BaSr5SSe3Te2 (No. 8), under uniaxial strain of -0.8% in the [100] direction by HSE06 (remark: without LO-TO splitting) -> ω_max(Γ) 190 cm-1
BaSrSTe (No. 160) by optB88-vdW (remark: without LO-TO splitting) -> ω_max(Γ) 184 cm-1
AgCu8 (I4/mmm), +2.4% biaxial strain in the (001) plane, other dimensions held by PBEsol (remark: without LO-TO splitting) -> ω_max(Γ) 233 cm-1
CaCdOSe (No. 186) by SG4 (remark: without LO-TO splitting) -> ω_max(Γ) 523 cm-1
omega-Nb, uniaxial ε_[1-100] = +3%, ε⊥ = 0 by EAM (force field) (remark: without LO-TO splitting) -> ω_max(Γ) 125 cm-1
Sr2SbI (R-3m) by r²SCAN (remark: without LO-TO splitting) -> ω_max(Γ) 138 cm-1
Pb5C4Ge (No. 119) by PET-MAD-S 1.6 (machine-learned potential) (remark: without LO-TO splitting) -> ω_max(Γ) 482 cm-1
InB3As4 (No. 8) by r²SCAN (remark: without LO-TO splitting) -> ω_max(Γ) 659 cm-1
Sn3TaC (Pm-3m) by HISS (remark: without LO-TO splitting) -> ω_max(Γ) 401 cm-1
Ti2Os3P2 (No. 160) by PET-OMat-S (machine-learned potential) (remark: without LO-TO splitting) -> ω_max(Γ) 323 cm-1
Bi3AsSe3Te3 (R3m), on the lattice of Bi3SbSe3Te3 by PET-MAD-S 1.6+D3(BJ) (machine-learned potential) (remark: without LO-TO splitting) -> ω_max(Γ) 193 cm-1
Cu2Ge4Sb5As (No. 8) by r²SCAN (remark: without LO-TO splitting) -> ω_max(Γ) 248 cm-1